First-principles data

r2SCAN meta-GGA predicts that Pt₃PdCa₂Si₄ (P-4m2, tetragonal) has an unscreened Drude plasma frequency ħω_p of 4.74 eV, a smallest principal Drude plasma energy ħω_p of 2.40 eV, a lowest plasmon frequency of 17.60 eV, a quasi-static Q_LSPR (−ε_1/ε_2) at 633 nm of 0.82, an absorptance averaged over the solar spectrum in the opaque limit of 34 % and a visible light transmittance of a 10 nm film of 37 %.
r2SCAN meta-GGA predicts that GaMg₂Ca₃ (Cmmm, orthorhombic) has an unscreened Drude plasma frequency ħω_p of 3.67 eV, a smallest principal Drude plasma energy ħω_p of 3.53 eV, a lowest plasmon frequency of 10.44 eV, a quasi-static Q_LSPR (−ε_1/ε_2) at 633 nm of 0.57, an absorptance averaged over the solar spectrum in the opaque limit of 33 % and a visible light transmittance of a 10 nm film of 36 %.
r2SCAN meta-GGA gives Zn₂YBaGe₂ (P-3m1, trigonal) an unscreened Drude plasma frequency ħω_p of 3.12 eV, a smallest principal Drude plasma energy ħω_p of 1.78 eV, a lowest plasmon frequency of 12.16 eV, an absorptance averaged over the solar spectrum in the opaque limit of 54 %, a visible light transmittance of a 10 nm film of 32 % and a spectral extent of optical hyperbolicity of 0.18 eV.
r2SCAN meta-GGA predicts that Sn₆Nb₆La (Immm, orthorhombic) has an unscreened Drude plasma frequency ħω_p of 2.32 eV, a smallest principal Drude plasma energy ħω_p of 2.07 eV, a lowest plasmon frequency of 16.46 eV, an absorptance averaged over the solar spectrum in the opaque limit of 45 %, a visible light transmittance of a 10 nm film of 27 % and a spectral extent of optical hyperbolicity of 0.00 eV.
r2SCAN meta-GGA gives SnZnAg₅ (P4/mmm, tetragonal) an unscreened Drude plasma frequency ħω_p of 7.49 eV, a smallest principal Drude plasma energy ħω_p of 6.81 eV, a quasi-static Q_LSPR (−ε_1/ε_2) at 633 nm of 2.5, an absorptance averaged over the solar spectrum in the opaque limit of 19 %, a visible light transmittance of a 10 nm film of 45 % and a spectral extent of optical hyperbolicity of 0.00 eV.
r²SCAN+rVV10 predicts that InY₂Se (R-3m, rhombohedral) has an unscreened Drude plasma frequency ħω_p of 3.69 eV, a smallest principal Drude plasma energy ħω_p of 3.48 eV, a lowest plasmon frequency of 12.80 eV, a quasi-static Q_LSPR (−ε_1/ε_2) at 633 nm of 0.22, an absorptance averaged over the solar spectrum in the opaque limit of 49 % and a visible light transmittance of a 10 nm film of 37 %.
r2SCAN meta-GGA gives ordered Mg₀.₅Zn₀.₅Pd₃ (P4/mmm, tetragonal) an unscreened Drude plasma frequency ħω_p of 5.63 eV, a smallest principal Drude plasma energy ħω_p of 5.44 eV, a quasi-static Q_LSPR (−ε_1/ε_2) at 633 nm of 0.30, an absorptance averaged over the solar spectrum in the opaque limit of 31 %, a visible light transmittance of a 10 nm film of 23 % and a spectral extent of optical hyperbolicity of 0.00 eV.
r2SCAN meta-GGA gives Ni₇Y₃As₄ (C2/m, monoclinic) an unscreened Drude plasma frequency ħω_p of 2.50 eV, a smallest principal Drude plasma energy ħω_p of 2.15 eV, a lowest plasmon frequency of 17.21 eV, an absorptance averaged over the solar spectrum in the opaque limit of 50 %, a visible light transmittance of a 10 nm film of 28 % and a spectral extent of optical hyperbolicity of 0.00 eV.
r2SCAN meta-GGA gives Ir3Sn4 (R-3m) an unscreened Drude plasma frequency ħω_p of 5.24 eV, a smallest principal Drude plasma energy ħω_p of 2.83 eV, a lowest plasmon frequency of 16.50 eV, a quasi-static Q_LSPR (−ε_1/ε_2) at 633 nm of 0.09, an absorptance averaged over the solar spectrum in the opaque limit of 43 % and a visible light transmittance of a 10 nm film of 34 %.
r2SCAN meta-GGA predicts that Rh₂BiO₅ (Pnma, orthorhombic) has an unscreened Drude plasma frequency ħω_p of 1.89 eV, a smallest principal Drude plasma energy ħω_p of 1.15 eV, a lowest plasmon frequency of 9.66 eV, an absorptance averaged over the solar spectrum in the opaque limit of 70 %, a visible light transmittance of a 10 nm film of 57 % and a spectral extent of optical hyperbolicity of 0.00 eV.
r2SCAN meta-GGA gives PtAgO₃ (Fd-3m, cubic) an unscreened Drude plasma frequency ħω_p of 1.54 eV, a lowest plasmon frequency of 6.20 eV, an absorptance averaged over the solar spectrum in the opaque limit of 72 %, a visible light transmittance of a 10 nm film of 80 % and an average imaginary part of the interband relative permittivity (800–2500 nm) of 6.7.
r2SCAN meta-GGA predicts that NbPt4 (Imma) has an unscreened Drude plasma frequency ħω_p of 3.27 eV, a smallest principal Drude plasma energy ħω_p of 2.84 eV, an absorptance averaged over the solar spectrum in the opaque limit of 38 %, a visible light transmittance of a 10 nm film of 10 %, a spectral extent of optical hyperbolicity of 0.00 eV and an average imaginary part of the interband relative permittivity (800–2500 nm) of 48.
r2SCAN meta-GGA predicts that HfCu (P4/nmm) has an unscreened Drude plasma frequency ħω_p of 4.87 eV, a smallest principal Drude plasma energy ħω_p of 3.81 eV, a lowest plasmon frequency of 13.26 eV, an absorptance averaged over the solar spectrum in the opaque limit of 45 %, a visible light transmittance of a 10 nm film of 18 % and a spectral extent of optical hyperbolicity of 0.00 eV.
r2SCAN meta-GGA predicts that Al₂Ta₃C (P4₁32, cubic) has an unscreened Drude plasma frequency ħω_p of 2.20 eV, a lowest plasmon frequency of 20.04 eV, an absorptance averaged over the solar spectrum in the opaque limit of 45 %, a visible light transmittance of a 10 nm film of 20 % and an average imaginary part of the interband relative permittivity (800–2500 nm) of 36.
r2SCAN meta-GGA gives IrPtSb4 (P21/c) an unscreened Drude plasma frequency ħω_p of 3.29 eV, a smallest principal Drude plasma energy ħω_p of 3.12 eV, a lowest plasmon frequency of 18.37 eV, an absorptance averaged over the solar spectrum in the opaque limit of 49 %, a visible light transmittance of a 10 nm film of 16 % and a spectral extent of optical hyperbolicity of 0.00 eV.
r2SCAN meta-GGA gives Y₆P₃Se₂S (C2/m, monoclinic) an unscreened Drude plasma frequency ħω_p of 4.43 eV, a smallest principal Drude plasma energy ħω_p of 3.84 eV, a lowest plasmon frequency of 1.82 eV, a width of the transparent region above the plasmon frequency of 0.44 eV, an absorptance averaged over the solar spectrum in the opaque limit of 53 % and a visible light transmittance of a 10 nm film of 81 %.
r2SCAN meta-GGA gives Ni₃Nb₂B₂ (Cmmm, orthorhombic) an unscreened Drude plasma frequency ħω_p of 3.34 eV, a smallest principal Drude plasma energy ħω_p of 2.07 eV, a lowest plasmon frequency of 19.97 eV, a quasi-static Q_LSPR (−ε_1/ε_2) at 633 nm of 0.03, an absorptance averaged over the solar spectrum in the opaque limit of 39 % and a visible light transmittance of a 10 nm film of 19 %.
r2SCAN meta-GGA gives Pt₄HfMg₃ (Pmma, orthorhombic) an unscreened Drude plasma frequency ħω_p of 4.77 eV, a smallest principal Drude plasma energy ħω_p of 4.13 eV, a lowest plasmon frequency of 14.57 eV, a quasi-static Q_LSPR (−ε_1/ε_2) at 633 nm of 0.41, an absorptance averaged over the solar spectrum in the opaque limit of 35 % and a visible light transmittance of a 10 nm film of 24 %.
r2SCAN meta-GGA gives MoW₂Nb₃ (Cmmm, orthorhombic) an unscreened Drude plasma frequency ħω_p of 7.71 eV, a smallest principal Drude plasma energy ħω_p of 7.51 eV, a lowest plasmon frequency of 12.11 eV, a quasi-static Q_LSPR (−ε_1/ε_2) at 633 nm of 0.23, an absorptance averaged over the solar spectrum in the opaque limit of 33 % and a visible light transmittance of a 10 nm film of 21 %.
r2SCAN meta-GGA gives Ag₂Ni₂La₃Si₄ (Immm, orthorhombic) an unscreened Drude plasma frequency ħω_p of 3.30 eV, a smallest principal Drude plasma energy ħω_p of 2.52 eV, a lowest plasmon frequency of 13.86 eV, an absorptance averaged over the solar spectrum in the opaque limit of 50 %, a visible light transmittance of a 10 nm film of 34 % and a spectral extent of optical hyperbolicity of 0.00 eV.
r2SCAN meta-GGA predicts that W₂Ti₂C₃ (C2/m, monoclinic) has an unscreened Drude plasma frequency ħω_p of 4.12 eV, a smallest principal Drude plasma energy ħω_p of 3.34 eV, an absorptance averaged over the solar spectrum in the opaque limit of 46 %, a visible light transmittance of a 10 nm film of 21 %, a spectral extent of optical hyperbolicity of 0.00 eV and an average imaginary part of the interband relative permittivity (800–2500 nm) of 26.
r2SCAN meta-GGA predicts that Y2HfRh5Ga2 (P4/mbm) has an unscreened Drude plasma frequency ħω_p of 3.81 eV, a smallest principal Drude plasma energy ħω_p of 2.30 eV, a lowest plasmon frequency of 12.98 eV, a quasi-static Q_LSPR (−ε_1/ε_2) at 633 nm of 0.05, an absorptance averaged over the solar spectrum in the opaque limit of 43 % and a visible light transmittance of a 10 nm film of 34 %.
r2SCAN meta-GGA gives FeMnV₂ (Fm-3m, cubic) an unscreened Drude plasma frequency ħω_p of 4.62 eV, a lowest plasmon frequency of 15.63 eV, an absorptance averaged over the solar spectrum in the opaque limit of 43 %, a visible light transmittance of a 10 nm film of 23 % and an average imaginary part of the interband relative permittivity (800–2500 nm) of 34.
r2SCAN meta-GGA gives Zn₂PtTi (P2₁/m, monoclinic) an unscreened Drude plasma frequency ħω_p of 3.63 eV, a smallest principal Drude plasma energy ħω_p of 3.04 eV, a lowest plasmon frequency of 13.67 eV, a quasi-static Q_LSPR (−ε_1/ε_2) at 633 nm of 0.12, an absorptance averaged over the solar spectrum in the opaque limit of 42 % and a visible light transmittance of a 10 nm film of 26 %.
r2SCAN meta-GGA predicts that Zr₂HfScAs₄ (P2/m, monoclinic) has an unscreened Drude plasma frequency ħω_p of 4.90 eV, a smallest principal Drude plasma energy ħω_p of 4.65 eV, a lowest plasmon frequency of 18.56 eV, an absorptance averaged over the solar spectrum in the opaque limit of 49 %, a visible light transmittance of a 10 nm film of 41 % and a spectral extent of optical hyperbolicity of 0.00 eV.
r2SCAN meta-GGA predicts that NiLa₂CaSr (P4/mmm, tetragonal) has an unscreened Drude plasma frequency ħω_p of 2.83 eV, a smallest principal Drude plasma energy ħω_p of 2.75 eV, a lowest plasmon frequency of 9.47 eV, a quasi-static Q_LSPR (−ε_1/ε_2) at 633 nm of 0.39, an absorptance averaged over the solar spectrum in the opaque limit of 41 % and a visible light transmittance of a 10 nm film of 33 %.
r2SCAN meta-GGA gives FePd3Pt4 (I4/mmm) an unscreened Drude plasma frequency ħω_p of 5.42 eV, a smallest principal Drude plasma energy ħω_p of 4.23 eV, a quasi-static Q_LSPR (−ε_1/ε_2) at 633 nm of 0.71, an absorptance averaged over the solar spectrum in the opaque limit of 25 %, a visible light transmittance of a 10 nm film of 17 % and a spectral extent of optical hyperbolicity of 0.00 eV.
r²SCAN+rVV10 gives Ag2MgCl5 (C2/m) an unscreened Drude plasma frequency ħω_p of 2.32 eV, a smallest principal Drude plasma energy ħω_p of 0.28 eV, a lowest plasmon frequency of 1.94 eV, an interband absorption edge of 0.60 eV, a width of the transparent region above the plasmon frequency of 2.88 eV and an absorptance averaged over the solar spectrum in the opaque limit of 77 %.
r2SCAN meta-GGA gives Rh₂Ni₃ (R-3m, rhombohedral) an unscreened Drude plasma frequency ħω_p of 6.82 eV, a smallest principal Drude plasma energy ħω_p of 5.70 eV, a quasi-static Q_LSPR (−ε_1/ε_2) at 633 nm of 0.69, an absorptance averaged over the solar spectrum in the opaque limit of 23 %, a visible light transmittance of a 10 nm film of 14 % and a spectral extent of optical hyperbolicity of 0.00 eV.
r2SCAN meta-GGA predicts that Zn8As5P (F-43m) has an unscreened Drude plasma frequency ħω_p of 3.05 eV, a lowest plasmon frequency of 15.62 eV, an absorptance averaged over the solar spectrum in the opaque limit of 60 %, a visible light transmittance of a 10 nm film of 48 % and an average imaginary part of the interband relative permittivity (800–2500 nm) of 13.
r2SCAN meta-GGA gives TaMnRu2 (P4/mmm) an unscreened Drude plasma frequency ħω_p of 4.19 eV, a smallest principal Drude plasma energy ħω_p of 4.13 eV, a lowest plasmon frequency of 16.28 eV, an absorptance averaged over the solar spectrum in the opaque limit of 44 %, a visible light transmittance of a 10 nm film of 13 % and a spectral extent of optical hyperbolicity of 0.00 eV.
r2SCAN meta-GGA predicts that Pd₂RhSc (P4/mmm, tetragonal) has an unscreened Drude plasma frequency ħω_p of 5.09 eV, a smallest principal Drude plasma energy ħω_p of 4.88 eV, a lowest plasmon frequency of 9.10 eV, an absorptance averaged over the solar spectrum in the opaque limit of 40 %, a visible light transmittance of a 10 nm film of 22 % and a spectral extent of optical hyperbolicity of 0.00 eV.